Calculated properties

formula & space group & case & theory & remark & result \\
\hline
ferroelectric orthorhombic hafnia & - & nearest-neighbor Y_{Hf}–Sr_{Hf} pair, charge 0, spin 1/2, about C1 symmetry, nucleus: Y with 8 O at 2.10 to 2.53 Å, part of the defect, 4.34 Å from the atom with the most spin & DD-PBE0 on HSE06 geometries & a lower, rearranged state exists; the electron may be partly the host's own & net spin on the atom (in its Voronoi cell) 0.001 electrons \\
4H-SiC & P63mc & Si on C's site next to interstitial C, 4H polytype, charge +1, spin 1/2, on the quasi-cubic site of C, about Cs symmetry, nucleus: Si with 4 C at 1.80 to 1.89 Å, 1.8 Å from the atom with the most spin & HSE06 & this charge is never the stable one & net spin on the atom (in its Voronoi cell) 0.001 electrons; net s spin on the atom (in its PAW sphere) -0.003 electrons; net p spin on the atom (in its PAW sphere) -0.008 electrons; net d spin on the atom (in its PAW sphere) 0.006 electrons \\
ordered Hf0.5Zr0.5O2 & Pc & nearest-neighbor W_{Hf}–Al_{Hf} pair, polar orthorhombic phase, Hf and Zr in alternate (001) planes, charge 0, spin 1/2, about C1 symmetry, nucleus: Hf with 7 O at 2.03 to 2.26 Å, 3.79 Å from the atom with the most spin & DD-PBE0 on HSE06 geometries & - & net spin on the atom (in its Voronoi cell) 0.003 electrons \\